optB88-vdW//rev-vdW-DF2 gives the reaction H2* → 2 H* on Si-terminated TaSi2(10-12) precovered with 11.8 Si per nm² (1.53 nm² cell) (remark: the same calculation in rev-vdW-DF2 missed its lab check on clean surfaces' barriers) an Ea from the adsorbed reactant of 0.68 eV, a reverse activation barrier from the separately adsorbed products of 1.78 eV and a transition-state level on the energy profile, with the gas-phase reactant as zero of 0.58 eV.
r2SCAN+rVV10//rev-vdW-DF2 gives the reaction NiCl* → Ni* + Cl* on Ni/Si-terminated NiSi(010) (axes b < a < c) (remark: the same calculation in rev-vdW-DF2 missed its lab check; the saddle has no imaginary mode on a rigid slab; the saddle is mainly another motion than the bond's breaking) an Ea from the adsorbed reactant of 0.12 eV.